Simulation summary

Compound	System	Method	Remark	Result
Pt in place of one Ti atom 1.3 Å below the Al-terminated γ-TiAl(110) surface	indices of the four-atom cell	RPBE on rescaled rev-vdW-DF2 geometries	the same calculation in rev-vdW-DF2 missed its lab check on pure metals	substitution energy (Pt taken from solid Pt, Ti returned to solid Ti) -1.24 eV; segregation energy (from the like site 4.2 Å deep, negative if this site is favored) -0.36 eV
initial complex of SnCl2 with Zn(C2H5)2 on the gas-phase ligand-exchange pathway to Sn(C2H5)Cl + Zn(C2H5)Cl	S = 0	ωB97X-D3(BJ)	-	entropy at 298 K and 1 bar relative to the separated reactants -178.2 J/(mol K); Sn-C distance (additional bond between the two reactants) 3.03 Å; Sn-C Mayer bond order (additional bond between the two reactants) 0.14; total Hirshfeld charge on the first reactant's atoms 0.09 e
reaction Rh(MeCp)(chd)* → Rh(cyclo[C(CH2)CHCHCHCH])(chd)* + H* on Rh(211)	chd: 1,3-cyclohexadiene	rev-vdW-DF2	-	C-H distance in the transition state (breaking bond) 1.52 Å; magnitude of the transition state's imaginary frequency (rigid slab) 820 cm-1; net Bader charge on the adsorbate in the transition state -0.05 e; zero-point correction to the forward barrier -0.14 eV
amorphous In-Ga-Zn oxide (In:Ga:Zn = 1:3:2)	Ga atom (neighbours O at 1.79, 1.82 and 1.84 Å; nearest metal Ga at 2.67 Å; 1.87 Å from the defect) at an O vacancy (charge +1; the missing O was bonded to 2 Ga and 1 Zn; nearest metals Ga at 1.9 Å, Ga at 1.9 Å, Zn at 2.8 Å, Ga at 3.2 Å and Ga at 3.3 Å)	DFT (r2SCAN)	a learned potential made the glass; this form is never the stable one in HSE06	net s spin on the atom (in its PAW sphere) 0.032 electrons; net p spin on the atom (in its PAW sphere) 0.076 electrons; net d spin on the atom (in its PAW sphere) 0.018 electrons
free pair of neutral iron and xenon atoms	lowest state found, referenced to the free atoms	scalar-relativistic LDA	not checked against measurements	interaction energy (1.3 Å apart) 43.41 eV; interaction energy (1.4 Å apart) 28.28 eV; interaction energy (1.5 Å apart) 18.32 eV; interaction energy (1.6 Å apart) 11.78 eV; interaction energy (1.8 Å apart) 4.640 eV; interaction energy (2 Å apart) 1.765 eV
gallium silicate model compound Si(OH)3-OGa(OH)2(H2O) undergoing H3PO4-facilitated Si–O hydrolysis in water	3 additional explicit water molecules, 1 M etchant, associative mechanism	LC-ωPBE-D3(BJ)/SMD//B3LYP-D4	this method missed its lab check; includes the metal's uptake of water; the metal may hold too few waters; forms with a further bridge, which can be much lower, were left out	Gibbs energy of the reactant complex relative to the separated reactants (25 °C) -23.9 kJ/mol; Gibbs energy of the first intermediate relative to the separated reactants (adduct, 25 °C) 41.3 kJ/mol; Gibbs energy of the second transition state relative to the separated reactants (2 H transfers, 25 °C) 45.9 kJ/mol; Gibbs energy of the second intermediate relative to the separated reactants (adduct, 25 °C) 46.4 kJ/mol; Gibbs energy of the third transition state relative to the separated reactants (2 H transfers, 25 °C) 50.5 kJ/mol; Gibbs energy of the third intermediate relative to the separated reactants (adduct, 25 °C) 44.7 kJ/mol
oxygen vacancy in 5:1:6 amorphous In-Ga-Zn oxide (In:Ga:Zn cation ratio)	162-atom supercell, sample 3	HSE06 (relaxed in HSE06) + transition-state theory with r2SCAN prefactors	a learned potential made the glass; not checked against measurements; the highest saddle's energy is only estimated; corrected for the glass's own relaxation	activation energy of the defect's diffusivity (charge +2, 100 to 400 °C) 1.43 eV; log10 of the diffusivity's Arrhenius prefactor in cm²/s (charge +2, 100 to 400 °C) -2.8
toluene adsorbed on bare Cu(111)	molecularly adsorbed at 1.14 per nm²	r2SCAN+rVV10	this method missed its lab check	adsorption energy (negative if bound) -0.91 eV
gas-phase reaction Hf(OMe)4(OMe2) → Hf(OMe)4 + Me2O	-	a collision-limit estimate on ωB97M-V//PBE0-D3(BJ)	not checked against measurements	log10 of an upper bound on the high-pressure rate constant in s⁻¹ (200 °C) 12.0; log10 of an upper bound on the high-pressure rate constant in s⁻¹ (300 °C) 12.9
free pair of neutral iodine and platinum atoms	lowest-energy electronic solution found, head-on encounter, energy as ECM	scalar-relativistic CCSD(T)	not checked against measurements	distance of closest approach (at 300 eV) 1.028 Å; distance of closest approach (at 1000 eV) 0.770 Å
gaseous ZrF2(NMe2)	name: (dimethylamido)difluorozirconium	binary-encounter-Bethe (BEB) theory on Hartree-Fock orbitals with an ωB97M-V threshold	not checked against measurements; Hartree-Fock's electronic state may differ from DFT's	total electron-impact ionization cross section at 8 eV 0.218 Å²; total electron-impact ionization cross section at 10 eV 0.583 Å²; total electron-impact ionization cross section at 12 eV 1.11 Å²; total electron-impact ionization cross section at 15 eV 1.94 Å²; total electron-impact ionization cross section at 20 eV 4.22 Å²; total electron-impact ionization cross section at 30 eV 8.20 Å²
amorphous In-Ga-Zn oxide (In:Ga:Zn = 4:2:3)	In atom (bonded to 5 O; 3.97 Å from the defect) at interstitial H (charge -1; as a hydroxyl; nearest metals Zn at 2.6 Å, In at 2.6 Å, In at 2.7 Å, Ga at 2.8 Å and Ga at 3.1 Å)	DFT (r2SCAN)	not checked against measurements; a learned potential made the glass; it may ionize in a larger cell; metals trap two of the electrons, and in HSE06 such forms are almost never as stable as charge +1; without the cell's charged background, about 0.2 eV higher per unit of positive charge; with the core hole its sign may differ	initial-state In 1s binding-energy shift (relative to its element's mean in the defect-free film) -0.35 eV; initial-state In 1s binding-energy shift (relative to the same atom without the defect) -0.01 eV
an O vacancy in amorphous In-Zn oxide (In:Zn = 2:1)	168-atom sample no. 5	DD-PBE0	a learned potential made the glass; not checked against measurements; corrected for the glass's own relaxation	transition level below conduction band (+2/0, between each charge's most stable site) -0.26 eV
three-coordinated Si bonded to one Ge, one O and one Si near the interface of HfO2/SiO2 on Si0.5Ge0.5(001) biaxially strained to Si	0.4 Å into the Si0.5Ge0.5 from interface 4, the lower (001) face of Si0.5Ge0.5 against SiO2, total charge +1, reaction: Si-H + H in a bond of the channel → bare Si + H2	HSE06 + transition-state theory with a kT/h prefactor	one path at one site in one model; this method missed its lab check	log10 of the zero-point-corrected forward rate per second (at 125 °C) -1.5; log10 of the zero-point-corrected forward rate per second (at 400 °C) 4.6; log10 of the zero-point-corrected reverse rate per second (at 125 °C) 2.3; log10 of the zero-point-corrected reverse rate per second (at 400 °C) 6.8
amorphous In-Ga-Zn oxide (In:Ga:Zn = 2:1:1)	O atom (bonded to 3 In and 1 Ga; 3.70 Å from the defect) at an O vacancy (charge 0; the missing O was bonded to 3 In and 1 Zn; nearest metals Zn at 1.8 Å, In at 1.9 Å, In at 2.1 Å, In at 2.2 Å and In at 3.6 Å)	DFT (r2SCAN)	not checked against measurements; a learned potential made the glass; includes a lasting rearrangement of the glass; with the core hole its sign may differ	initial-state O 1s binding-energy shift (relative to its element's mean in the defect-free film) -0.27 eV; initial-state O 1s binding-energy shift (relative to the same atom without the defect) -0.06 eV
a-Al2O3 with OH coverage of 7.2 nm⁻²	C atom (bonded to H, C and N; 1.0 Å above the adsorbate-free surface's top heavy atom) of intact adsorbed imidazole, θ = 0.90 nm⁻²	r2SCAN on r2SCAN+rVV10 geometries	one small patch, and a learned potential made the glass; the surface is metastable, as it has a lower form	Bader charge of C (ground state) 0.46 e; Bader charge of C (with the core hole, counting its charge) -0.76 e; adsorbate's gain of Bader electrons with the core hole (which overstates the charge transfer) 0.09
the gas-phase dissociative electron attachment e⁻ + GeMe(OMe)2 → Ge(OMe)2⁻ + CH3	-	ωB97M-V//ωB97X-D3(BJ)	not checked against measurements	thermochemical threshold energy at 0 K 0.72 eV
gaseous BH3(OH2)	name: aquatrihydridoboron	PBE0-D3(BJ)//ωB97X-D3(BJ)	not checked against measurements	vertical ionization energy 10.93 eV; adiabatic ionization energy 9.29 eV
wurtzite-type GaN with scandium substituted on 45.8% of the cation sites	no applied stress, one quasirandom Ga26Sc22N48 supercell, single-domain homogeneous reversal by way of the h-BN-type structure	r2SCAN+rVV10	-	spontaneous polarization (half the charge switched along c) 107.4 μC/cm²; mean travel of the anions relative to the cations 1.102 Å; effective charge of an anion over its travel -3.06 e
Si(110) with H termination away from the reaction site	reaction SiH3Cl(g) → SiH3* + Cl* (dissociative adsorption) at two bonded surface atoms (bare Si and bare Si), surface supercell of 1.25 nm²	transition-state theory on HSE06-D3(BJ)//r2SCAN+rVV10 with a CCSD(T) cluster correction	r2SCAN+rVV10 missed its lab check on barriers	log10 of the rate of crossing the barrier in s⁻¹ (from the gas at 1 Torr, per free site, 400 °C) 2.4; log10 of the rate of crossing the barrier in s⁻¹ (from the gas at 1 Torr, per free site, 600 °C) 2.3; log10 of the rate of crossing the barrier in s⁻¹ (from the gas at 1 Torr, per free site, 800 °C) 2.2; log10 of the rate of crossing the barrier in s⁻¹ (from the gas at 1 Torr, per free site, 1000 °C) 2.2; log10 of the rate constant of crossing the barrier in s⁻¹ (from the adsorbed state, 400 °C) 10.2; log10 of the rate constant of crossing the barrier in s⁻¹ (from the adsorbed state, 600 °C) 10.6
gaseous IrF2Cl	name: chlorodifluoroiridium	ωB97X-D3(BJ)	-	Ir-F distance (center to ligand) 1.839 Å; Ir-Cl distance 2.183 Å; Cl-Ir-F angle 99 degrees; F-Ir-F angle 163 degrees
Cl⁻ formation from gaseous WOCl4 by electron-induced ion-pair dissociation, leaving WOCl3⁺	-	B2GP-PLYP-D3(BJ)//ωB97X-D3(BJ)	not checked against measurements	thermochemical threshold energy at 0 K 7.36 eV
gaseous RuO2Br	name: bromodioxoruthenium	ωB97M-V without VV10//ωB97X-D3(BJ)	not checked against measurements	mean static electronic polarizability 9.66 Å³
Pca2₁ Hf0.5Zr0.5O2 with 3.12% Ca on cation sites, compensated by vacancies on 1.56% of O sites	εxx = εyy = 0% referred to the polar phase's (111) plane, this phase's own lowest-energy orientation, one SQS realization, Zr16Hf15CaO63	DFT (LDA)	not checked against measurements	shortest edge of the pseudocubic cell 5.007 Å; middle edge of the pseudocubic cell 5.034 Å; longest edge of the pseudocubic cell 5.197 Å